Computed values

## YAl3N4 (Cm), point defect Co_Y, alloy with an ordered atomic arrangement
r2SCAN meta-GGA results
remark: this charge state isn't settled
Bader charge of the Co atom in charge state +1: 1.29 e

## the gas-phase dissociation AsH2(SiMe3) → AsH(SiMe3) + H
ωB97M-V//ωB97X-D3(BJ) results
remark: not checked against measurements
dissociation energy at 0 K: 3.10 eV

## polar orthorhombic (Pca21) Hf0.5Zr0.5O2 with La on 6.25% of the cation sites, Si on 3.12% of the cation sites and compensating vacancies on 1.56% of the O sites, stress-free, one quasi-random Zr15Hf14La2SiO63 cell, uniform polarization reversal through the tetragonal structure
r2SCAN+rVV10 results
remark: includes an atom's hop to another site
mean anion displacement relative to the cations: 0.507 Å
effective anion charge averaged over the switching path: -1.96 e

## gaseous Mo(EtCp)(CO)2(NO)⁺, doublet, cation of: dicarbonyl(ethylcyclopentadienyl)(nitrosyl)molybdenum
ωB97X-D3(BJ) results
net atomic charge of molybdenum in the Hirshfeld scheme: 0.48 e
Hirshfeld charge of the ethylcyclopentadienyl group: 0.29 e
Hirshfeld fragment charge of each CO ligand: 0.13 e
Hirshfeld charge on the nitrosyl ligand: -0.03 e
Hirshfeld spin population ρ_spin(Mo): 0.84
Hirshfeld spin population on the ethylcyclopentadienyl ligand: 0.09

## gaseous ReF5
ωB97M-V//ωB97X-D3(BJ) results
remark: the singlet is spin-contaminated, so the true gap may be twice this; strong spin-orbit coupling is left out
E(singlet) − E(triplet): 37.5 kJ mol⁻¹

## wurtzite AlN co-doped with B (12.5% of cation sites) and Y (12.5% of cation sites), zero pressure, one Al36B6Y6N48 SQS
r2SCAN+rVV10 results
effective coordination number around Al: 3.9
average bond length of Al: 1.897 Å
effective coordination number around Y: 4.0
average bond length of Y: 2.200 Å
effective coordination number around B: 3.1
average bond length of B: 1.530 Å

## initially bare amorphous Al2O3, after adsorbing 5.4 HCl per nm², removal of one surface atom as H2O(g), 1.11 nm² cell
rev-vdW-DF2//r2SCAN+rVV10 results
remark: not checked against measurements; a rebuilt layer, which a real surface needn't reach; an upper bound; one patch of a glass that a learned potential made
energy cost of removal at the easiest site found, with any ligands abstracted from the surface: 1.20 eV

## H-covered Si(110), reaction Si3H8(g) + H* → SiH3* + Si2H6(g) (exchange with a surface group; the molecule's Si atom gives one of its own H atoms to the leaving group, and takes the surface's) at a surface Si atom, A = 1.25 nm² per surface cell
ωB97M-V//r2SCAN+rVV10 results
remark: not checked against measurements
adsorption energy before reaction (negative if bound): -0.42 eV
E(separated products) − E(separated reactants): -0.19 eV
product-complex energy relative to the separated reactants (products adsorbed, not yet desorbed): -0.46 eV
desorption energy of the volatile product: 0.26 eV

## WSi2 (I4/mmm), point defect Ti_Si, element-rich limits at μ_i = μ_i(pure element) or where a vacancy formation energy reaches zero, other compounds neglected
optB86b-vdW on r2SCAN geometries results
remark: not checked against measurements; may not be converged with the cell's size
E_sol(Ti), W-rich, μ_Ti = E_bulk(Ti): 0.37 eV
E_sol(Ti), Si-rich, μ_Ti = E_bulk(Ti): 0.84 eV

## Ir(111), with a quarter layer of O in fcc hollows (2×2), after adsorbing 15.7 Cl per nm², 1.02 nm² cell
RPBE//r2SCAN+rVV10 results
remark: a rebuilt layer, which a real surface needn't reach; r2SCAN+rVV10 missed its lab check on level shifts
work function Φ: 6.78 eV
Δφ vs. the unmodified surface: 1.35 eV

## V_O in a-In-Ga-Zn-O (In:Ga:Zn = 1:1:2), simulation cell of 162 atoms, sample ID 7, Fermi level at the conduction band bottom, energies vs. ½O2
HSE06 (relaxed in HSE06) results
remark: a learned potential made the glass; not checked against measurements
defect formation energy at the lowest-energy site, q = +2: 2.46 eV
defect formation energy at the lowest-energy site, q = 0: 2.61 eV

## surface reaction Al(C2H5)2* + ScCl3* ⟶ Al(C2H5)2Cl* + ScCl2* on the Al/Sc-terminated Al3Sc(111) slab
rev-vdW-DF2 results
remark: this method puts whole depositions too far uphill
reaction energy at infinite separation of the adsorbed species: 0.72 eV

## polar orthorhombic (Pca21) ZrO2 with Ce on 6.25% of the cation sites, ε_xx = ε_yy = -1% referred to the polar phase's (111) plane, this phase's own lowest-energy orientation, one SQS realization, Zr30Ce2O64
r2SCAN+rVV10 results
effective coordination number around Ce: 6.7
average bond length of Ce: 2.261 Å
effective coordination number around Zr: 6.8
average bond length of Zr: 2.143 Å
effective coordination number around O: 3.4
average bond length of O: 2.147 Å

## Br in place of one Mo atom 3.1 Å below the Si-terminated tetragonal MoSi2(112) surface, Br relaxes off the site
BEEF-vdW on rescaled rev-vdW-DF2 geometries results
remark: the same calculation in rev-vdW-DF2 missed its lab check on pure metals; metastable, as a structure with a displaced host atom lies over 1 eV lower
substitutional formation energy E_f (μ_Br from gaseous HBr minus 1/2 H2, μ_Mo from bulk solid Mo): 6.48 eV

## dissociative ionization of gaseous NiCl2(C2H4) into NiCl(C2H4) + Cl⁺ + 2 e⁻ by electron impact
PBE0-D3(BJ)//ωB97X-D3(BJ) results
remark: not checked against measurements
0 K thermochemical threshold energy: 15.62 eV

## an extra Mg atom in amorphous Al2SiO5, mean over cells' lowest sites
r2SCAN meta-GGA results
remark: not checked against measurements; a learned potential made the glass; a charge between them is left out, as it didn't stay on the guest
trap level E_t − E_v (+2/0): 3.31 eV

## gas-phase dissociation SiH2Me⁻ → SiHMe + H⁻
ωB97M-V//ωB97X-D3(BJ) results
remark: not checked against measurements
dissociation energy (T = 0 K): 3.16 eV

## gas-phase reaction RuCp(allyl)(CO) + NH3 → RuCp(NH2)(CO) + propene
CCSD(T)//PBE0-D3(BJ) results
remark: not checked against measurements; the barrier from the reactants' complex may be much higher
enthalpy of activation at 298 K (one step, relative to separated reactants): 109.7 kJ mol⁻¹

## substitutional hydrogen on an oxygen site, H_O, in amorphous indium gallium zinc oxide (In:Ga:Zn = 2:1:3)
HISS results
remark: a learned potential made the glass; not checked against measurements; in r2SCAN it would probably ionise first at some sites
standard deviation of the easiest single hop's barrier height over sites, for H hopping from metal to metal in charge state +1: 0.87 eV
site-to-site spread (SD) of the lowest single-jump barrier, metal-site H to OH, q = +1: 0.39 eV

## 2H-MoSe2 (P63/mmc), As on Mo's site
DD-RSH-CAM results
remark: not converged with the cell's size; a charge may not be stable; this method missed its lab check
trap level E_t − E_v (+1/0): 0.06 eV
donor ionization energy (+1/0): 1.33 eV

## Ti-substituted wurtzite ZnO (cation-site fraction 2.08%) with compensating cation vacancies (cation-site fraction 2.08%), zero stress, single Zn46TiO48 SQS, monodomain state
HSE06 hybrid DFT results
remark: not checked against measurements
C11: 198 GPa
C12: 111 GPa
C13: 97 GPa
C33: 203 GPa
C44: 41 GPa

## Y-doped wurtzite AlN with Y on 33.3% of cation sites, film orientation (0001), 0% biaxial strain, single quasi-random Al32Y16N48 supercell, mono-domain
DFT-LDA results
remark: not checked against measurements
33 component of the piezoelectric stress tensor e: 2.31 C/m2
31 component of the piezoelectric stress tensor e: -0.86 C/m2
15 component of the piezoelectric stress tensor e: -0.44 C/m2
piezoelectric stress constant e31,f of a clamped thin film: -2.21 C/m2

## gas-phase dissociation Ge(allyl)2 → Ge(allyl) + allyl
r2SCAN-D4//ωB97X-D3(BJ) results
remark: not checked against measurements
dissociation energy at 0 K: 1.77 eV

## gaseous VMe, name: methylvanadium
ωB97M-V//ωB97X-D3(BJ) results
remark: not checked against measurements
ionisation energy (vertical): 6.72 eV
electron affinity (vertical): 0.63 eV
AEA: 0.66 eV
first VDE of the corresponding monoanion: 0.66 eV